Formula; Space group; Case; Theory; Remark; Result; experiment
wurtzite MgTe; P63mc; +3% biaxial strain in the (0001) plane; PBEsol+D3(BJ); -; calculated band gap 2.2 eV; unstrained MgTe (β, wurtzite, P63mc): band gap 3.49 eV (direct)
MgW4AlC2; P-6m2, #187; -; DFT (r2SCAN); -; "resistivity from phonons at 300 K (in the basal plane) 28.33 μΩ cm; resistivity from phonons at 300 K (along c) 89.40 μΩ cm; electron-phonon coupling constant λ 0.743; electrons' mean free path at 300 K 3.287 nm"; -
KLiTa2O6; Pmm2, #25; -; DFT (PBEsol); -; static dielectric constant 47; -
Y2NiAg; Amm2, #38; -; BLYP; doubtful: it includes the strain energy of another functional's geometry; formation energy -0.4 eV per atom; -
Co9Ni2Ir; P-62m, #189; -; vdW-DF-C09; -; net magnetic moment 1.4 μB per atom; -
In2Ga3P2Sb3; R3m; on the lattice of In2Ga3P2As3; WC; -; density of states within about 0.2 eV of the Fermi level 0.064 states/eV per atom; -
TaMoN; P4/nmm; -; WC; -; density of states within about 0.2 eV of the Fermi level 0.260 states/eV per atom; -
Sc3In3Sn2GeAl3; P-1; -; hybrid DFT (HSE06); -; volume 21 Å³ per atom; -
YCuOSe; P4/nmm; -; N12; -; mean electron effective mass 0.24 electron masses; -
GaAl3N2P2; P3m1, #156; -; WC; -; formation energy -0.5 eV per atom; -
CuGaW2O6; R3, #146; ε_biax = -0.8% in the (0001) plane; r2SCAN+SOC; -; "density of states within about 0.2 eV of the Fermi level 0.499 states/eV per atom; energy relative to the unstrained cell 1.268 meV/atom; mean in-plane stress, positive in tension -2.583 GPa"; -
Hg3ZnS3Se; Pm, #6; -; TASK; -; mean electron effective mass 0.10 electron masses; -
TaMnCrS6; Cm, #8; -; r2SCAN+rVV10; -; "mean distance from Mn to its 6 nearest neighbours 2.351 Å; mean distance from Cr to its 6 nearest neighbours 2.398 Å"; -
SrPbCu2O2Se2; P3m1, #156; -; r2SCAN+rVV10; -; volume 19 Å³ per atom; -
Pb4CdSTe4; R-3m, #166; +3% strain along the [1-100] axis, no transverse cell relaxation; DFT (PBEsol); without LO-TO splitting; highest zone-center phonon frequency 179 cm⁻¹; -
NaLiAl2O4; R-3m, #166; (1,1) superlattice; r2SCAN+D4; -; calculated band gap 6.6 eV; -
CdMg3TeSSe2; Amm2, #38; -; SevenNet-0 (machine-learned potential); -; formation energy -1.0 eV per atom; -
BaSrPdGa; R3m, #160; -; PET-OMAD-S (machine-learned potential); -; formation energy -0.5 eV per atom; -
Cu2O; Fm-3m, #225; -; DFT-LDA; -; calculated band gap 0.0 eV; Cu2O (Pn-3m): band gap 2.17 eV (0 K)
KLuTe2; R-3m; -; DFT (r2SCAN); -; mean electron effective mass 0.46 electron masses; -
ZnGa2STe2Se; P1; +1.6% biaxial strain in the (100) plane, other dimensions held; hybrid DFT (HSE06); -; calculated smallest direct gap 1.794 eV; -
K2Li2SeTe; P4mm, #99; -; hybrid DFT (HSE06); doubtful; hole mass (harmonic mean over directions) 0.730 m_e; -
BaSrGa4O8; F-43m; -; DFT (PBEsol); doubtful: the cell and its end members may not have kept one structure; energy of mixing from SrGa2O4 and BaGa2O4 in the Fd-3m structure 5.561 meV/atom; -
MgNbVO2F8; Cm, #8; [100] axis strained uniaxially by +1.2%; r2SCAN+D3(BJ); -; "energy relative to the unstrained cell 0.312 meV/atom; uniaxial stress, positive in tension 0.558 GPa"; -
Zn3PCl3; Pm, #6; -; r2SCAN+SOC; -; mean electron effective mass 0.30 electron masses; -
Zr2Ru3Sn; P-3m1, #164; -; PET-OMat-S (machine-learned potential); -; formation energy -0.6 eV per atom; -
MgSnSe2; R-3m; -; DFT (PBEsol); -; bulk modulus 60 GPa; -
Cs2RbGaF6; Fm-3m, #225; -; GW (G₀W₀@r2SCAN); -; calculated band gap 10.1 eV; -
Hf4ZnO2S; P-6m2; -; HISS; -; density of states within about 0.2 eV of the Fermi level 0.480 states/eV per atom; -
Cs2RbNi3H9; R-3m, #166; -; DFT (r2SCAN); -; density of states within about 0.4 eV of the Fermi level 0.246 states/eV per atom; -
Zr2Nb; I4/mmm, #139; -; LAK; -; volume 23 Å³ per atom; -
ZrCo2P2; I4/mmm; -; hybrid DFT (HSE06); -; "density of states within about 0.2 eV of the Fermi level 0.229 states/eV per atom; spin polarisation near the Fermi level -24.17 %; largest spin moment on one atom 0.907 μB"; -